{"compound": "gas-phase dissociation Si(OMe)2(OtBu) → Si(OMe)2 + OtBu", "method": "ωB97M-V//ωB97X-D3(BJ)", "remark": "not checked against measurements", "bond dissociation energy at 0 K [eV]": 2.71}
{"compound": "low-density amorphous InGaZnO4 (4.75 g/cm³)", "system": "In atom (bonded to 4 O; to 5 O without the defect; 2.29 Å from the defect) at an O vacancy (charge 0; the missing O was bonded to 2 In and 1 Ga; nearest metals Ga at 1.4 Å, In at 1.7 Å, In at 2.3 Å, Ga at 3.3 Å and Zn at 3.8 Å)", "method": "LAK on r2SCAN geometries", "remark": "such values missed their lab check, which had only other elements; a learned potential made the glass", "quadrupole coupling C_Q of ¹¹⁵In [MHz]": -328}
{"compound": "amorphous HfO2 with a surface OH density of 6.7 nm⁻²", "system": "band of the O-H stretch of OH bonded to two Hf (the 2nd highest in wavenumber of 3 such; 2 modes per cell), cell area 1.2 nm²", "method": "r2SCAN+rVV10", "remark": "not checked against measurements; one small patch, and a learned potential made the glass", "infrared intensity (per cell, field normal to the surface) [km/mol]": 63}
{"compound": "self-trapped holes (a peroxide at charge +2) in amorphous In-Ga-Zn oxide (In:Ga:Zn = 1:3:2)", "system": "on atoms within a few Å of an O site at the top of the valence band, originally bonded to Zn at 1.89 Å, Zn at 1.98 Å, In at 2.04 Å", "method": "hybrid DFT (HSE06)", "remark": "a learned potential made the glass; not checked against measurements, and a related check on crystals missed; one site in one model", "transition level below conduction band (+2/0) [eV]": 1.83, "transition level above valence band (+2/0) [eV]": 0.90}